DFT results

rhombohedral SnHgS₂ (space group R3̄m) by DFT (LDA) (remark: doubtful: it relaxed to a cell whose proportions differ from the given one's by over 8%) -> min. optical phonon freq. at Γ (imag. as negative) 27.94 cm-1